| Compound | Case | Functional | Remark | Result |
|---|---|---|---|---|
| CH₃CCH* on Si-terminated Mo₃Si(110) | - | detailed balance with unit sticking on optB88-vdW//rev-vdW-DF2 | the same calculation in rev-vdW-DF2 missed its lab check on binding energies | lg(k_des/s⁻¹) at T = 200 °C -4.6; lg(k_des/s⁻¹) at T = 300 °C -0.8; lg(k_des/s⁻¹) at T = 400 °C 1.9 |
| interstitial oxygen in amorphous indium gallium zinc oxide (In:Ga:Zn = 1:1:2) | at a site where it rests at charge 0 as a peroxide ion, with O bonded to Ga at 2.13 Å, Zn at 2.16 Å, In at 2.22 Å, and O bonded to Ga at 1.91 Å, Zn at 2.10 Å, Zn at 2.11 Å, Fermi level at the conduction band minimum, against ½O2 | HISS | a learned potential made the glass; not checked against measurements, and a related check on crystals missed; a single hole may be bound too weakly; one site in one model | ΔE_f (charge -1) 0.05 eV |